Calculated properties

| compound | space group | theory | lowest Γ-point optical phonon frequency (PBEsol, negative if imaginary) [1/cm] | PBEsol maximum zone-center phonon frequency without the nonanalytic term [1/cm] | PBEsol frequency of the softest cell-doubling mode (negative values denote imaginary modes) [1/cm] | largest imaginary phonon frequency from PBEsol (shown as negative, 0 if none) [1/cm] | maximum phonon frequency (PBEsol) [1/cm] | PBEsol mean phonon frequency ⟨ω⟩ [1/cm] |
|---|---|---|---|---|---|---|---|---|
| cubic Os2VAl | Fm-3m, #225 | PBEsol, harmonic | 195 | 355 | 120 | 0 | 403 | 220 |